DFT results

According to DFT (LDA), Cr2P2O7 [C2/m] (remark: not the ground state; doubtful: it includes the strain energy of another functional's geometry) has a formation energy of -2.11 eV/atom.